Calculated properties

r2SCAN+rVV10 gives Ag₄Au₃In₃Zn₂ (P3m1) a density of states within about 0.4 eV of the Fermi level of 0.263 states/eV per atom.
r2SCAN predicts that rock-salt lutetium bismuthide has a density of states within about 0.4 eV of the Fermi level of 0.124 states/eV per atom.
LDA predicts that Hf8Ru3Au (P4/mmm) has a density of states within about 0.4 eV of the Fermi level of 0.880 states/eV per atom.
r2SCAN gives Ba5Ga5Sn (P-6m2) (-1.2% biaxial strain in the (0001) plane) a density of states within about 0.4 eV of the Fermi level of 0.375 states/eV per atom, an energy relative to the unstrained cell of 2.314 meV/atom and a mean in-plane stress, positive in tension of -0.769 GPa.
rev-vdW-DF2 gives ordered ZrPtS₁.₅Se₂.₅ (Pm) a density of states within about 0.4 eV of the Fermi level of 0.146 states/eV per atom.
r2SCAN+SOC gives Ag₂AuBa₃Mg₆Pt₃ (Fmm2) (+3% biaxial strain parallel to (010)) (remark: doubtful: the average over energy may be far from the value at the Fermi level itself, and can even change the other way) a density of states within about 0.4 eV of the Fermi level of 0.420 states/eV per atom.
LDA gives TaSn3Se8 (P-3m1) (on the lattice of TaSn3S8) a density of states within about 0.4 eV of the Fermi level of 0.207 states/eV per atom.
r2SCAN gives WGa12 (Im-3) (remark: doubtful) a density of states within about 0.4 eV of the Fermi level of 0.204 states/eV per atom.
SOGGA11 gives Ag12NiIn3 (P4/mmm) (+2.4% uniaxial strain along [001], other dimensions held) a density of states within about 0.4 eV of the Fermi level of 0.390 states/eV per atom.
LDA gives Cu₆GeMg (Cmmm) (P4/mmm ordered phase) a density of states within about 0.4 eV of the Fermi level of 0.293 states/eV per atom.
HSEsol gives TaTe₈W₃ (P6̄m2) (remark: doubtful) a density of states within about 0.4 eV of the Fermi level of 0.183 states/eV per atom.
r2SCAN gives Al₅Co₂NiPd₂ (P1̄) a density of states within about 0.4 eV of the Fermi level of 0.524 states/eV per atom.